Calculated properties

* trigonal Se (P3221): PBE+D3(BJ) directionally averaged hole effective mass (harmonic mean) 0.234 m0; vs experiment: hole mass 1.4 m_e (trigonal, density-of-states)
* LuVO4 (P21): DFT-PBE (remark: doubtful) directionally averaged hole effective mass (harmonic mean) 1.760 m0
* Cs2SrV4O12 (P4/mmm, tetragonal), -3% uniaxial strain along [001]: GLLB-SC directionally averaged hole effective mass (harmonic mean) 3.423 m0
* Cs5RbBr6 (P2/m, monoclinic), on the lattice of Cs5RbI6: DFT-PBE (remark: doubtful) directionally averaged hole effective mass (harmonic mean) 1.954 m0